a-SiO2 (4.1 OH/nm²), MoCl5 adsorbed on a full inhibitor layer of trimethoxy(phenyl)silane (bound by SiPh(OMe)3 + H* → SiC8H11O2* + CH4O; 2.1 per nm²), less one molecule per cell,, 1.45 nm² surface unit cell / transition-state theory on r2SCAN+rVV10 (remark: not checked against measurements; one patch of a glass that a learned potential made; the reference layer relaxed to a lower form; the slab has a lower form; with estimated vibrations) / molecular desorption activation energy from the local Arrhenius slope at 400 °C 1.17 eV / log10 of the prefactor of molecular desorption in s⁻¹ at 400 °C 17.6 / lg(k_des/s⁻¹), molecular desorption, T = 250 °C 6.3 / lg(k_des/s⁻¹), molecular desorption, T = 400 °C 8.8 / lg(k_des/s⁻¹), molecular desorption, T = 550 °C 10.4
a-HfO2 (6.7 OH/nm²), aniline adsorbed, 1.19 nm² surface unit cell / transition-state theory on rev-vdW-DF2//r2SCAN+rVV10 (remark: not checked against measurements; one patch of a glass that a learned potential made) / molecular desorption activation energy from the local Arrhenius slope at 250 °C 1.06 eV / lg(k_des/s⁻¹), molecular desorption, T = 150 °C 5.7 / lg(k_des/s⁻¹), molecular desorption, T = 250 °C 8.1 / lg(k_des/s⁻¹), molecular desorption, T = 350 °C 9.7 / lg(k_des/s⁻¹), molecular desorption, T = 450 °C 10.9